Simulation summary

gaseous HfF, name: hafnium monofluoride | PBE0-D3(BJ)//ωB97X-D3(BJ) (remark: not checked against measurements; includes a large, rough spin-orbit shift; more diffuse functions might bind the anion more; the ion is at best metastable) | first VDE of the corresponding monoanion 0.29 eV
reaction MoO2(acac)2* + O* → MoO2(acac)* + CH3C(O)2CHC(CH3)O* on Mo(321), acac: acetylacetonate | r2SCAN+rVV10//rev-vdW-DF2 (remark: this method puts whole depositions too far uphill) | reaction energy relative to isolated adsorbed species, without coadsorbate interactions -1.16 eV
4H-SiC [P63mc], Mn on Si's site, on the 2a site with 4 C neighbours at a mean 1.88 Å | r²SCAN | dNN(Mn–C) at q = +1 1.90 Å | displacement of Mn from the lattice site in charge state +1 0.02 Å | dNN(Mn–C) at q = 0 1.95 Å | displacement of Mn from the lattice site in charge state 0 0.05 Å | dNN(Mn–C) at q = -1 1.99 Å | displacement of Mn from the lattice site in charge state -1 0.02 Å
porous organosilicate glass (SiCOH) with a CH3:Si ratio of 2:3 (Si₂₇C₁₈O₄₅H₅₄ model), one Xe atom, transition-state structure in one cell's limiting constriction, whose centre lies 2.54 Å from the nearest atom of the undistorted network, shortest contact 2.84 Å from guest Xe to host H | r2SCAN+rVV10 (remark: the glass is a bond-switching model) | harmonic wavenumber ν̃ of the highest-frequency guest mode in a rigid glass matrix 70 cm-1 | guest harm. vib. freq. (2nd highest, glass fixed) 40 cm-1
gaseous Al(allyl), name: (allyl)aluminium | binary-encounter-Bethe (BEB) theory on Hartree-Fock orbitals with an ωB97M-V threshold (remark: not checked against measurements) | maximum total electron-impact ionization cross section 11.2 Å² | electron energy at the peak of the ionisation cross section 61 eV
amorphous SiO₂ surface with an OH density of 4.1 nm⁻², dimethylbis(methylcyclopentadienyl)hafnium adsorbed on a full inhibitor layer of (dimethylamino)trimethylsilane (bound by SiMe3(NMe2) + H* → SiC3H9* + C2H7N; 2.8 per nm²), 1.45 nm² surface unit cell | transition-state theory on ωB97M-V//r2SCAN+rVV10 (remark: not checked against measurements; one patch of a glass that a learned potential made; the slab has a lower form; with estimated vibrations) | common logarithm of k_des in s⁻¹ for the molecularly adsorbed species leaving intact at 150 °C 10.8 | common logarithm of k_des in s⁻¹ for the molecularly adsorbed species leaving intact at 250 °C 12.3
additional N atom in a-Ta₄N₅, averaged over the simulated samples | r²SCAN (remark: not checked against measurements; the glass itself settled at a site, which makes this unsure; a most stable site has a host atom moved to another place, and a lower one may have been missed; a learned potential made the glass) | zero-point correction to the solution energy at the most stable site (from N2 gas) 0.03 eV
Ga–Ta pair (neutral atoms, isolated), lowest-energy state found, with respect to the isolated atoms | scalar-relativistic MP2 (remark: not checked against measurements; lacks spin-orbit coupling, which matters here) | interatomic potential at 1.6 Å 10.81 eV | interatomic potential at 2 Å 0.031 eV | interatomic potential at 2.2 Å -1.197 eV | interatomic potential at 2.4 Å -1.491 eV
the reaction cyclo[CH(CH2CH3)CH2CH2CH2CH2CH2]* → cyclo[C(CH2CH3)CH2CH2CH2CH2CH2]* + H* on Ru(10-15) | harmonic transition-state theory on RPBE//rev-vdW-DF2 | log10 of the reverse rate constant in s⁻¹ at 300 °C, per site at unit coverages 5.6 | log10 of the reactive sticking coefficient at 300 °C -14.7
an O vacancy with added H near the interface of amorphous SiO2 on amorphous InGaZnO4 (model 2), 1.8 Å into the amorphous SiO2 from interface 2 | HISS (remark: one site in one model; includes a wider rearrangement of the stack; not checked against measurements) | binding energy with respect to atomic H (positive = exothermic binding), q = +1 → +1 4.11 eV | binding energy of H relative to a free H atom (positive if bound), Fermi level at the CBM of amorphous InGaZnO₄ 3.45 eV
CH₃NH surface species on a NiSi₂(111) slab with silicon termination | r2SCAN+rVV10//rev-vdW-DF2 (remark: the same calculation in rev-vdW-DF2 missed its lab check) | E_f [CH₄(g)/NH₃(g)/H₂(g) reference] 0.05 eV
reaction Ta(CH3NCH2)* → Ta* + CH3NCH2* on N-terminated ε-TaN(10-11) | RPBE//rev-vdW-DF2 (remark: this method puts whole depositions too far uphill) | reaction energy relative to isolated adsorbed species, without coadsorbate interactions 0.73 eV
borophosphosilicate glass with three B and two P to 14 Si (modelled as Si28B6P4O75), one Ne atom, at one cell's bottleneck, in a ring of 5 Si, 1 B, 1 P and 7 O atoms, centred 2.25 Å from the nearest atom of the undisturbed glass, closest contact Ne to B 2.47 Å | transition-state theory on r2SCAN+rVV10 (remark: not checked against measurements; the glass is a bond-switching model; uncertain by an order of magnitude or more; a real film may be far more permeable) | log10(P in mol/m/s/Pa) for the given cell, dilute-gas regime, 25 °C -17.0 | log10(P in mol/m/s/Pa) for the given cell, dilute-gas regime, 200 °C -15.7 | log10(P in mol/m/s/Pa) for the given cell, dilute-gas regime, 400 °C -15.1 | log10(P in mol/m/s/Pa) for the given cell, dilute-gas regime, 900 °C -14.4
Y-doped polar orthorhombic Hf₀.₅Zr₀.₅O₂ (Pca2₁) with Y on 6.25% of cation sites and charge-compensating vacancies on 1.56% of O sites, (001) thin film, in-plane biaxial strain +3%, one Hf₁₅Zr₁₅Y₂O₆₃ quasirandom supercell, homogeneous ferroelectric switching along the Pbcm path in which O²⁻ penetrates the cation planes | GGA-PBEsol (remark: not checked against measurements) | polarization reversal barrier 157.3 meV per formula unit | energy of the switched state relative to the initial state, with the dopant sites unchanged 4.8 meV per formula unit | spontaneous polarisation along c, taken as half the switched charge 71.4 μC/cm2
monoclinic (P21/c) ZrO2 with La on 3.12% of the cation sites, Gd on 3.12% of the cation sites and compensating vacancies on 1.56% of the O sites, stress-free, one quasi-random Zr30LaGdO63 cell | r2SCAN+rVV10 | β angle 98.8 ° | volume per cation site 35.50 Å3
F on O's site in amorphous Ga-Zn oxide (Ga:Zn = 2:1), at an O site originally bonded to Ga at 1.84 Å, Ga at 1.86 Å, Ga at 1.87 Å, Fermi level at the conduction band minimum, against ½F2 and ½O2 | HSE (remark: a learned potential made the glass; not checked against measurements; one site in one model) | energy required to form the defect in charge state +1 0.64 eV
tetragonal (P42/nmc) HfO₂ doped with 12.5 at.% Ce (cation basis), 0% biaxial strain relative to the polar phase's (001) plane, lowest-energy orientation for this phase, one Hf₂₈Ce₄O₆₄ SQS cell | LDA (remark: not checked against measurements; the tetragonal cell is distorted, and is tetragonal only on average) | smallest pseudocubic lattice constant 5.032 Å | middle pseudocubic lattice parameter 5.066 Å | largest pseudocubic lattice parameter 5.218 Å
amorphous-phase InGaZnO₄, Zn atom (bonded to 4 O at 1.94 to 1.99 Å), pristine, quenched model 6 | r²SCAN (remark: such values missed their lab check; a learned potential made the glass) | ⁶⁷Zn C_Q -13.8 MHz | ηQ 0.31
amorphous indium gallium zinc oxide with an atomic ratio of In:Ga:Zn = 1:3:2, O atom (bonded to 3 Ga; 3.66 Å from the defect) at interstitial H (charge -1; as a hydroxyl; nearest metals Ga at 2.5 Å, Zn at 2.5 Å, Ga at 2.6 Å, In at 3.0 Å and Zn at 3.4 Å) | HSE06 on r2SCAN geometries (remark: such values missed their lab check; a learned potential made the glass; metals trap two of the electrons, and in HSE06 such forms are almost never as stable as charge +1) | electric quadrupole coupling constant C_Q of the O-17 nucleus 5.52 MHz
Si(100)-(2×1) passivated with one Cl per dimer atom (two per dimer), etch step (*Si)2(*SiCl)Si• + CH3Cl(g) → (*Si)2(*SiCl)SiCl + CH3(g) (the dangling bond taking Cl from CH3Cl), surface unit cell of 1.18 nm² | HSE06-D3(BJ)//r2SCAN+rVV10 with a CCSD(T) cluster correction (remark: this method missed its lab check on barriers; semilocal DFT tends to lower or remove radicals' barriers) | activation energy from the adsorbed state 0.51 eV | transition-state energy relative to the separated reactants 0.24 eV | reverse barrier height referenced to the adsorbed products 0.84 eV | overall activation barrier including product desorption (maximum energy increase from any state to a subsequent one) 0.51 eV
the gas-phase reaction ZnEt2 → ZnEt + Et | a collision-limit estimate on ωB97M(2)//PBE0-D3(BJ) (remark: not checked against measurements) | log10(k∞,max/s⁻¹) at 200 °C -11.9 | log10(k∞,max/s⁻¹) at 300 °C -6.4 | log10(k∞,max/s⁻¹) at 400 °C -2.6
amorphous indium-zinc oxide (1:3 In:Zn), In atom (bonded to 6 O; 3.59 Å from the defect) at an O vacancy holding two H (charge +2; as one H on metal and a hydroxyl; the missing O was bonded to 1 In and 3 Zn; nearest metals Zn at 2.0 Å, Zn at 2.3 Å, Zn at 2.4 Å, In at 2.4 Å and Zn at 3.2 Å) | HSE06 on r2SCAN geometries (remark: such values missed their lab check, which had only other elements; a learned potential made the glass; the sign means little, as η is near 1) | ¹¹⁵In nuclear quadrupole coupling constant (C_Q) -113 MHz
gas-phase dissociative ionization e⁻ + TaCl4(NHtBu) → TaCl3(NHtBu) + Cl⁺ + 2 e⁻ | B2GP-PLYP-D3(BJ)//ωB97X-D3(BJ) (remark: not checked against measurements) | thermodynamic threshold energy at 0 K 16.72 eV
thermal ALD, film: Mo₃Si, starting surface: Mo₃Si(110), Si-terminated, pulse sequence: MoO₂Br₂, SiH₃CH₃, doses: 10 Pa for 2 s then 100 Pa for 10 s, with 5 s purges | a mean-field microkinetic model on r2SCAN+rVV10//rev-vdW-DF2 (worse than guessing on published processes) (remark: this model missed its lab check; some by-products' volatility is assumed; saturation is unsure, as dense layers rebuild the surface; no growth of Mo3Si, with solid C favoured; that may be false, as this functional puts deposition too far uphill) | net growth per cycle (GPC) of Mo at 100 °C 0.00 atoms/nm² | net growth per cycle (GPC) of Si at 100 °C 0.00 atoms/nm²